Ti₂AgAu (space group Pmma, #51) / r2SCAN / partial DOS of Ti 3d states at E_F per eV and Ti atom: 0.66 / partial DOS of Ag 4d states at E_F per eV and Ag atom: 0.034 / partial DOS of Au 5d states at E_F per eV and Au atom: 0.043
Pd₈Pt₂Ge (space group C2/m, #12) / r2SCAN / partial DOS of Pd 4d states at E_F per eV and Pd atom: 1.08 / partial DOS of Pt 5d states at E_F per eV and Pt atom: 1.56 / partial DOS of Ge 4s states at E_F per eV and Ge atom: 0.11 / partial DOS of Ge 4p states at E_F per eV and Ge atom: 0.22
Zn₅Ga (space group P6̄2m, #189) / r2SCAN / partial DOS of Zn 3d states at E_F per eV and Zn atom: 0.007 / partial DOS of Ga 4s states at E_F per eV and Ga atom: 0.098 / partial DOS of Ga 4p states at E_F per eV and Ga atom: 0.26
Y₂Mg₃Ag₄ (space group P3̄m1, #164) / r2SCAN / partial DOS of Y 4d states at E_F per eV and Y atom: 1.47 / partial DOS of Ag 4d states at E_F per eV and Ag atom: 0.058